* hexagonal GaAuHf₄C₂ (P-6m2, No. 187): r²SCAN calculated band gap 0.00 eV
* orthorhombic Al₈Ag₃Sr₃ (Immm, No. 71): r²SCAN calculated band gap 0.00 eV
* Sr3Cu2In9 (Immm): r²SCAN calculated band gap 0.00 eV
* monoclinic CrMnK₂N₄ (C2, No. 5): r²SCAN calculated band gap 0.00 eV
* CaTc2F11 (I4/mcm): HSE06 calculated band gap 0.61 eV
* cubic InTl₂LiCl₆ (Fm-3m, No. 225): HSE06 calculated band gap 4.37 eV
* stannite-type HgCu₂SiTe₄: HSE06 calculated band gap 0.85 eV
* triclinic C₁₆H₁₅BrN₂OS₂ (P-1, No. 2): HSE06 calculated band gap 2.86 eV
* monoclinic AuAgO₂ (P2₁/c, No. 14): HSE06 calculated band gap 1.82 eV
* orthorhombic AlBaSi₄O₃N₅ (Cmc2₁, No. 36): r²SCAN calculated band gap 3.66 eV
* orthorhombic In₂MnLiBr₅ (Cmc2₁, No. 36): HSE06 calculated band gap 2.31 eV
* triclinic RuP₃ (P-1, No. 2): GW (G₀W₀@r²SCAN) calculated band gap 1.46 eV